First-principles data

Au1 La1 S1 (Cmcm, No. 63) was studied in r2SCAN+rVV10, where its mass density equals 8.68 g cm⁻³, its signed distance to the hull of all other phases (positive above) equals 98 meV per atom, its cohesive energy of the solid equals 5.35 eV/atom and its D(EF) equals 0.39 per eV per atom. B6 Ta1 (P3m1, No. 156) was studied in r2SCAN, where its mass density equals 6.75 g cm⁻³, its signed distance to the hull of all other phases (positive above) equals 118 meV per atom, its cohesive energy of the solid equals 6.67 eV/atom and its D(EF) equals 0.16 per eV per atom.